First-principles data

| Formula | Symmetry | Case | Theory | Remark | Result |
|---|---|---|---|---|---|
| Mo4S3Te5 | Cm | -3.6% uniaxial deformation along [010] | LDA | - | harmonic mean of the directional hole effective masses 1.000 mₑ |
| TaAl3O7 | Cmmm | - | PBE | - | harmonic mean of the directional hole effective masses 0.935 mₑ |
| Hf2In2O7 | C2/m | at p = 6 GPa | PBEsol | - | harmonic mean of the directional hole effective masses 1.900 mₑ |
| Ga2SeS | P63mc | +1% uniaxial strain along [1-100] | PBE+D3(BJ) | - | harmonic mean of the directional hole effective masses 0.312 mₑ; energy difference ΔE with respect to the unstrained lattice 0.580 meV per atom; uniaxial tensile stress (negative in compression) 0.914 GPa |
| Rb4PdPtC4 | C2/m | - | PBEsol | doubtful | harmonic mean of the directional hole effective masses 0.531 mₑ |
| Ge2SSe | Pmn21 | -1.2% biaxial strain in the (010) plane | TASK | doubtful | harmonic mean of the directional hole effective masses 0.254 mₑ |
| Sc2InAlO6 | P-6m2 | at 16 GPa | r2SCAN | doubtful | harmonic mean of the directional hole effective masses 1.859 mₑ |
| Al4YN5 | I4/m | - | PBEsol | - | harmonic mean of the directional hole effective masses 0.463 mₑ; VRH shear modulus G 146.7 GPa; polycrystalline Young's modulus (Hill) 360.4 GPa; C11 451.1 GPa; C12 133.1 GPa |